Calculated properties

crystal & space group & method & effective magnetic moment of the free f ion at 300 K [μ_B] \\
\hline
EuLaPd6 & P4/mmm & the free ion's multiplets & 3.1 \\
BaEuF4 & R-3m & the free ion's multiplets & 7.9 \\
Er2SSe2 & Immm & the free ion's multiplets & 9.6 \\
EuF3 & P6_3/mmc & the free ion's multiplets & 3.1 \\